Calculations on the reactant complex of the gas-phase abstraction Ir(MeCp)(chd) + O → Ir(cyclo[CH2CHCHCHCHCH])(MeCp) + OH (triplet; chd: 1,3-cyclohexadiene) with r2SCAN-D4//ωB97X-D3(BJ) (remark: not checked against measurements) yield a relative enthalpy at 298 K (vs. separated reactants) of -227.9 kJ/mol.
Calculations on the pre-reactive complex in the gas-phase insertion reaction of MoI4 with SiF2 to give Mo(SiF2I)I3 (triplet spin state) with ωB97M-V//ωB97X-D3(BJ) (remark: not checked against measurements) yield a relative enthalpy at 298 K (vs. separated reactants) of -15.8 kJ/mol.
Calculations on the product complex of the gas-phase ligand exchange Cu(acac)2 + Al(C2H5)3 → Cu(C2H5)(acac) + Al(C2H5)2(acac) (doublet; acac: acetylacetonate) with r2SCAN-D4//ωB97X-D3(BJ) (remark: not checked against measurements) yield a relative enthalpy at 298 K (vs. separated reactants) of -154.4 kJ/mol.
Calculations on the reactant complex of the gas-phase oxidative addition Ru(dmbd)(CO)2 + H2S → RuH(dmbd)(SH)(CO)2 (singlet; dmbd: 2,3-dimethylbutadiene) with PW6B95-D3(BJ)//ωB97X-D3(BJ) (remark: not checked against measurements) yield a relative enthalpy at 298 K (vs. separated reactants) of -84.5 kJ/mol.
Calculations on an intermediate minimum on the potential energy surface for the gas-phase ligand exchange Sn(C2H5)Cl + Zn(C2H5)2 → Sn(C2H5)2 + Zn(C2H5)Cl (singlet state, off-pathway, with both old and new bonds present) with ωB97M-V//ωB97X-D3(BJ) (remark: not checked against measurements) yield a relative enthalpy at 298 K (vs. separated reactants) of -61.7 kJ/mol.
Calculations on the reactant complex of the gas-phase protolysis Ga(C2H5)2(OH) + H2O → Ga(C2H5)(OH)2 + C2H6 (singlet) with PBE0-D3(BJ)//ωB97X-D3(BJ) (remark: not checked against measurements) yield a relative enthalpy at 298 K (vs. separated reactants) of -50.5 kJ/mol.
With PBE0-D3(BJ)//ωB97X-D3(BJ), we obtain for the product complex of the gas-phase protolysis Pt(CH3)3Cp + HBr → Pt(CH3)3Br + CpH (spin-zero state) (remark: not checked against measurements) a relative enthalpy at 298 K (vs. separated reactants) of -49.1 kJ/mol.
Calculations on the product complex of the gas-phase ligand exchange WH(CH3)5 + AlH3 → WH2(CH3)4 + AlH2(CH3) (singlet) with PW6B95-D3(BJ)//ωB97X-D3(BJ) (remark: not checked against measurements) yield a relative enthalpy at 298 K (vs. separated reactants) of -212.6 kJ/mol.
With ωB97M-V//ωB97X-D3(BJ), we obtain for an intermediate minimum on the potential energy surface for the gas-phase ligand exchange Mo(CH2CHCH2)4 + AlH3 → MoH(CH2CHCH2)3 + AlH2(CH2CHCH2) (singlet state, old and new bonds both present) (remark: not checked against measurements) a relative enthalpy at 298 K (vs. separated reactants) of -68.0 kJ/mol.
Calculations on the pre-reaction complex of the gas-phase protolysis AlH(CH3)2 + CH3C(O)OH → Al(CH3C(O)O)(CH3)2 + H2 (spin-zero state) with r2SCAN-D4//ωB97X-D3(BJ) (remark: not checked against measurements) yield a relative enthalpy at 298 K (vs. separated reactants) of -125.8 kJ/mol.
Calculations on the reactant complex of the gas-phase protolysis Ti(CH3O)Br3 + CH3OH → Ti(CH3O)2Br2 + HBr (singlet) with r2SCAN-D4//ωB97X-D3(BJ) (remark: not checked against measurements) yield a relative enthalpy at 298 K (vs. separated reactants) of -53.5 kJ/mol.
With PW6B95-D3(BJ)//ωB97X-D3(BJ), we obtain for the reactant complex of the gas-phase protolysis Si(CH3)2(N(CH3)2)(OH) + H2O → Si(CH3)(N(CH3)2)(OH)2 + CH4 (spin-zero state) (remark: not checked against measurements) a relative enthalpy at 298 K (vs. separated reactants) of -28.0 kJ/mol.